Calculated properties

| formula | case | functional | remark | result |
|---|---|---|---|---|
| amorphous In-Zn-O with In:Zn = 1:3 | Zn atom (bonded to 4 O; 3.65 Å from the defect) at interstitial H (charge +1; as a hydroxyl; nearest metals Zn at 2.5 Å, Zn at 2.5 Å, Zn at 2.5 Å, Zn at 2.6 Å and Zn at 2.7 Å) | LAK on r2SCAN geometries | such values missed their lab check; a learned potential made the glass | ⁶⁷Zn NMR quadrupolar coupling parameter C_Q -13.1 MHz |
| amorphous form of InGaZnO4 | Zn atom (bonded to 4 O; 3.41 Å from the defect) at interstitial H (charge +1; as a hydroxyl; nearest metals Ga at 2.3 Å, Zn at 2.4 Å, Zn at 2.6 Å, In at 2.8 Å and In at 2.8 Å) | LAK on r2SCAN geometries | such values missed their lab check; a learned potential made the glass; includes a lasting rearrangement of the glass | ⁶⁷Zn NMR quadrupolar coupling parameter C_Q -14.5 MHz |
| amorphous Ga-Zn-O with Ga:Zn = 1:2 | Zn atom (bonded to 3 O and 1 H; to 4 O without the defect; 1.56 Å from the defect) at an O vacancy holding one H (charge -1; as H on metal; the missing O was bonded to 2 Ga and 1 Zn; nearest metals Zn at 1.6 Å, Ga at 1.8 Å, Zn at 3.0 Å, Ga at 3.2 Å and Zn at 3.3 Å) | LAK on r2SCAN geometries | such values missed their lab check; a learned potential made the glass; metals trap two of the electrons, and in HSE06 such forms are almost never as stable as charge +1 | ⁶⁷Zn NMR quadrupolar coupling parameter C_Q -18.5 MHz |
| amorphous In-Ga-Zn-O (In:Ga:Zn = 1:1:2) | Zn atom (bonded to 4 O at 1.88 to 2.04 Å), undefected host, quenched structure no. 3 | LAK on r2SCAN geometries | such values missed their lab check; a learned potential made the glass | ⁶⁷Zn NMR quadrupolar coupling parameter C_Q 23.2 MHz |
| amorphous In-Ga-Zn-O (In:Ga:Zn = 3:1:2) | Zn atom (bonded to 4 O; 2.51 Å from the defect) at an O vacancy (charge +2; the missing O was bonded to 1 In and 3 Zn; nearest metals Zn at 2.2 Å, In at 2.3 Å, Zn at 2.5 Å, Zn at 2.5 Å and Zn at 3.4 Å) | HSE06 on r2SCAN geometries | such values missed their lab check; a learned potential made the glass | ⁶⁷Zn NMR quadrupolar coupling parameter C_Q 35.6 MHz |
| amorphous In-Ga-Zn-O (In:Ga:Zn = 10:1:1) | Zn atom (bonded to 4 O; to 5 O without the defect; 2.09 Å from the defect) at an O vacancy (charge +2; the missing O was bonded to 3 In and 1 Zn; nearest metals Zn at 2.1 Å, In at 2.2 Å, In at 2.3 Å, In at 2.3 Å and Ga at 3.4 Å) | HSE06 on r2SCAN geometries | such values missed their lab check; a learned potential made the glass | ⁶⁷Zn NMR quadrupolar coupling parameter C_Q 18.1 MHz |
| amorphous In-Ga-Zn-O (In:Ga:Zn = 4:2:3) | Zn atom (with a share of the trapped electrons; neighbours O at 1.93, 2.00 and 2.08 Å; nearest metal In at 2.52 Å; 1.8 Å from the defect) at an O vacancy holding one H (charge -1; as H on metal; the missing O was bonded to 1 In, 1 Ga and 1 Zn; nearest metals Zn at 1.8 Å, In at 1.8 Å, In at 2.8 Å, In at 2.9 Å and Ga at 3.1 Å) | HSE06 on r2SCAN geometries | such values missed their lab check; a learned potential made the glass; metals trap two of the electrons, and in HSE06 such forms are almost never as stable as charge +1 | ⁶⁷Zn NMR quadrupolar coupling parameter C_Q 16.6 MHz; EFG tensor asymmetry 0.52 |
| amorphous In-Zn-O with In:Zn = 1:5 | Zn atom (bonded to 4 O; 2.82 Å from the defect) at an O vacancy (charge 0; the missing O was bonded to 4 Zn; nearest metals Zn at 1.7 Å, Zn at 1.9 Å, Zn at 2.1 Å, Zn at 2.8 Å and Zn at 2.9 Å) | HSE06 on r2SCAN geometries | such values missed their lab check; a learned potential made the glass; it may ionize in a larger cell | ⁶⁷Zn NMR quadrupolar coupling parameter C_Q 32.3 MHz |